We ran Hartree-Fock on TaNbAsP in Pc, no. 7 (+1.5% equibiaxial strain in (010), other strain components zero) and found that its strain energy per atom is 10.93 meV/atom and its average in-plane stress (tensile positive) is 6.582 GPa.

When 2H-tungsten diselenide in P63/mmc, no. 194 ((0001) biaxial strain, ε = +4.5%) is calculated with r2SCAN+rVV10, the strain energy per atom is 57.73 meV/atom and the average in-plane stress (tensile positive) is 9.308 GPa.